Computed values

With DFT-PBEsol, we obtain for Hf2ZrC2N in #107 a K0 of 261 GPa. Calculations on HfSn3O8 in #71 with PET-OMAD-S (machine-learned potential) yield a K0 of 191 GPa.